First-principles data

monoclinic LaY$_3$Te$_6$ (#11) by r2SCAN+rVV10 shifted to the HSE06 gap => calculated offset of the absorption onset above the band gap 0.63 eV, photon energy at which the direct absorption coefficient reaches 10 μm⁻¹ 2.43 eV, direct absorption coefficient at 589 nm 5.4 per μm, ideal solar cell efficiency for a 0.5 μm thick absorber with direct absorption only 16.6 %
monoclinic Ba$_3$Zn$_2$Bi$_2$Sb$_2$ (#12) by r2SCAN+rVV10 => mean Bader effective charge Q$_B$ of Ba 1.28 e, mean Bader effective charge Q$_B$ of Zn 0.14 e, mean Bader effective charge Q$_B$ of Bi -1.03 e, mean Bader effective charge Q$_B$ of Sb -1.03 e
orthorhombic Hf$_2$NiSi$_3$ (#69) by DFT (r2SCAN) => unscreened plasma frequency 2.55 eV, rms Fermi velocity ⟨v_F²⟩^(1/2) 4.75 ×10⁵ m/s, ρλ 37.3 ×10⁻¹⁶ Ω m², lowest plasma frequency ω$_p$ 2.23 eV, ω$_p$,max 2.69 eV, product of bulk resistivity and mean free path (ρ$_{0λ}$) along the optimal axis 32.2 ×10⁻¹⁶ Ω m²
Y6RuCl10 (P-1) by r2SCAN+rVV10 => valence-band separation E$_{v1}$ − E$_{v2}$ within the VBM spin channel 0.15 eV
YAgZn (C2/m) by DFT (r2SCAN) => bulk elastic modulus 76 GPa
trigonal CsKPdF$_6$ (#156) by DFT (r2SCAN) => K quadrupolar coupling magnitude 0.558 MHz, highest K NQR frequency 0.279 MHz
rhombohedral Ba$_2$GaTaO$_6$ (#166) by DFT (r2SCAN) => per-atom electron population of the occupied Ta(5d) states 2.4, normalized first moment of the occupied Ta 5d projected density of states about the VBM -3.47 eV, per-atom electron population of the occupied O(2p) states 5.1, normalized first moment of the occupied O 2p projected density of states about the VBM -1.92 eV
tetragonal V$_2$PdGa (#123) by DFT (r2SCAN) => ρλ along the worst axis 18.0 ×10⁻¹⁶ Ω m²
Y3RuIn5 (P-62m) by DFT (r2SCAN) (remark: metallic, and in good metals electrons carry most of the heat) => Pugh's ductility index (B/G) 1.75, P-wave velocity V$_P$ 4.25 km/s, transverse acoustic velocity 2.42 km/s, Debye sound velocity v$_D$ 2.69 km/s, Debye temperature T$_D$ 277 K, minimum phonon thermal conductivity 0.61 W/(m·K)
Ti4TaB6 (Cmmm) by DFT (r2SCAN) => ρλ along the worst axis 24.4 ×10⁻¹⁶ Ω m²
monoclinic HgV$_4$Cl$_8$ (#12) by r2SCAN+U => calculated bandgap energy 2.6 eV
cubic TiNbMnFe (#216) by DFT (r2SCAN) => unscreened plasma frequency 3.68 eV, rms Fermi velocity ⟨v_F²⟩^(1/2) 4.93 ×10⁵ m/s, ρλ 19.3 ×10⁻¹⁶ Ω m²
tetragonal VRh$_3$In$_2$ (#123) by DFT (r2SCAN) => mean Bader effective charge Q$_B$ of V 1.21 e, mean Bader effective charge Q$_B$ of Rh -0.81 e, mean Bader effective charge Q$_B$ of In 0.62 e
tetragonal WCr$_3$ (#123) by DFT (r2SCAN) => mean atoms-in-molecules (AIM) basin volume for W 17.9 Å3, mean atoms-in-molecules (AIM) basin volume for Cr 11.8 Å3
orthorhombic Cd$_2$ZnTe$_2$Se (#36) by r2SCAN+rVV10 shifted to the HSE06 gap => calculated offset of the absorption onset above the band gap 0.09 eV, photon energy at which the direct absorption coefficient reaches 10 μm⁻¹ 3.23 eV, direct absorption coefficient at 589 nm 3.3 per μm, ideal solar cell efficiency for a 0.5 μm thick absorber with direct absorption only 24.7 %
monoclinic Ba$_2$RuO$_2$Se$_2$ (#12) by DFT (r2SCAN) => Se-site V$_{zz}$ -22.1 ×10²¹ V/m², asymmetry parameter η of the Se EFG tensor 0.33
trigonal Tl$_3$PbNi$_2$F$_9$ (#164) by r2SCAN+U => calculated smallest direct gap 4.06 eV, calculated band gap with SOC 3.75 eV
tetragonal BaZrPt (#129) by DFT (r2SCAN) => perceptual lightness L* 69, CIELAB a* 9, color parameter b* -2, chroma in the CIE L*a*b* colour space 9
monoclinic Ti$_2$Ta$_8$Ru (#12) by DFT (r2SCAN) => per-atom electron population of the occupied Ti(3d) states 2.9, occupied Ti 3d band centre relative to E$_F$ -1.31 eV, per-atom electron population of the occupied Ta(5d) states 4.0, occupied Ta 5d band centre relative to E$_F$ -1.89 eV, per-atom electron population of the occupied Ru(4d) states 7.2, occupied Ru 4d band centre relative to E$_F$ -2.97 eV
orthorhombic WMn$_2$B$_4$ (#71) by DFT (r2SCAN) => density of states at the Fermi level with spin-orbit coupling 0.30 per eV per atom, cohesive energy including spin-orbit coupling 5.92 eV atom⁻¹
Li5NAt2 (Immm) by r2SCAN shifted to the HSE06 gap+SOC => refractive index along the a axis at 589 nm 2.23, refractive index along the b axis at 589 nm 2.26, n$_c$(589 nm) 2.24
monoclinic Cd$_2$Si(P$_2$O$_7$)$_2$ (#15) by DFT (r2SCAN) => E(VB) − E(VB−1) 0.00 eV
monoclinic C$_8$H$_{20}$N$_2$O$_2$S (#15) by r2SCAN+rVV10 => per-atom electron population of the occupied N(2p) states 3.9, normalized first moment of the occupied N 2p projected density of states about the VBM -4.29 eV, per-atom electron population of the occupied S(3p) states 1.4, normalized first moment of the occupied S 3p projected density of states about the VBM -7.03 eV
rhombohedral PuSnAsO (#166) by r2SCAN+rVV10 => formation enthalpy -1.7 eV atom⁻¹